{"formula": "CH₃CH₂I(ads) → CH₂CH₂I(ads) + H(ads) on Ru(0001) at a F precoverage of 11.8 nm⁻²", "case": "1.02 nm² cell", "xc": "RPBE//rev-vdW-DF2", "remark": "the barrier may be far too high, as the path may not begin at the reactant's lowest pose", "activation energy from the adsorbed reactant [eV]": 2.69, "reverse activation barrier from the separately adsorbed products [eV]": 0.20, "energy of the activated complex relative to the reactant in the gas phase [eV]": 2.44}
{"formula": "RhCl(PF₃)₂* → RhCl(PF₃)* + PF₃* on CO-precovered Rh(111) (7.6 CO/nm²)", "case": "1.57 nm² cell", "xc": "RPBE//rev-vdW-DF2", "remark": "the barrier may be too high, as the path starts above the reactants' lowest state; an earlier saddle may be higher", "activation energy from the adsorbed reactant [eV]": 0.75, "energy of the activated complex relative to the reactant in the gas phase [eV]": 0.85, "change in transition-state energy from the clean surface, with both energies relative to the gas [eV]": 2.25}
{"formula": "reaction Ir(cod)(Cp)* → Ir(Cp)* + cod* on Ir(211) precovered with 7.7 NH per nm²", "case": "1.82 nm² cell, cod: 1,5-cyclooctadiene", "xc": "optB88-vdW//rev-vdW-DF2", "remark": "the same calculation in rev-vdW-DF2 missed its lab check on clean surfaces' barriers; an adsorbate's ring lies on the surface, and has nearly left its metal; DFT didn't follow the whole path", "activation energy from the adsorbed reactant [eV]": 2.05}
{"formula": "N₂H₄* → 2 NH₂* on NH-precovered Mo(321) (12.6 NH/nm²)", "case": "1.11 nm² cell", "xc": "rev-vdW-DF2", "remark": "this method missed its lab check on clean surfaces' barriers; the barrier may be too high, as the path starts above the reactants' lowest state", "activation energy from the adsorbed reactant [eV]": 0.52, "reverse activation barrier from the separately adsorbed products [eV]": 4.46, "change in transition-state energy from the clean surface, with both energies relative to the gas [eV]": 1.13}